| Compound | Symmetry | Case | Theory | Result |
|---|---|---|---|---|
| Ni3Sn-type LaAl3 | - | - | DFT (r2SCAN) | average volume per atom 22 Å³/atom |
| rhombohedral GaAlO2 | R-3m, no. 166 | - | DFT (r2SCAN) | density ρ 5.19 g/cm³; decomposition energy (negative if stable) 97 meV per atom; cohesive energy per atom 5.44 eV atom⁻¹; DOS(E_F) 0.01 per eV per atom |
| monoclinic Nd2GeO5 | P21/c, no. 14 | temperature: 300 | hybrid DFT (HSE06) | HSE06 BTE lattice thermal conductivity κ_L in the best-conducting direction at room temperature 1.96 W/m·K; κ_L,avg (300 K, isotopically pure, BTE, HSE06) 1.75 W/m·K; 4-phonon scattering normalised by total scattering for heat-transporting modes at room temperature (phonon Boltzmann equation, HSE06 hybrid DFT) 12.8 %; phonon mean free path at 50% cumulative lattice thermal conductivity at room temperature (BTE, HSE06) 9.2 nm; aa component of the lattice thermal conductivity tensor at room temperature (phonon Boltzmann equation, DFT-HSE06) 1.56 W/m·K; lattice thermal conductivity along the b axis at room temperature from the Boltzmann transport equation with HSE06 1.79 W/m·K |
| rhombohedral InSb2Te4 | R-3m, no. 166 | - | DFT (r2SCAN) | shear modulus 12 GPa; E-modulus 30 GPa |
| Y3MgN | Pm-3m | - | DFT (r2SCAN) | magnetization M 0.0 Bohr magnetons per atom |
| monoclinic GaPSe2S2 | P21/c, no. 14 | - | DFT (r2SCAN) | formation energy -0.4 eV atom⁻¹ |
| monoclinic Ca3Ga2N4 | C2/c, no. 15 | - | TASK | calculated bandgap energy 3.5 eV |
| Au3In2Ga | Cmcm | - | DFT (r2SCAN) | density ρ 12.27 g/cm³; decomposition energy (negative if stable) 33 meV per atom; cohesive energy per atom 3.21 eV atom⁻¹; DOS(E_F) 0.29 per eV per atom |